Hg₈S₃Se₃Te₂ (space group P3m1) | Stillinger-Weber (force field) (remark: without LO-TO splitting) | highest optical phonon frequency at Γ 333 cm-1
SnPbSSe (space group R3m) | PET-OMAD-S (machine-learned potential) (remark: without LO-TO splitting) | highest optical phonon frequency at Γ 183 cm-1
herzenbergite (SnS), +2.4% (100) biaxial strain, out-of-plane dimension fixed | rVV10 (remark: without LO-TO splitting) | highest optical phonon frequency at Γ 270 cm-1
Ni₃Sb₂PBr (space group C2) | MACE-MPA-0 (machine-learned potential) (remark: without LO-TO splitting) | highest optical phonon frequency at Γ 345 cm-1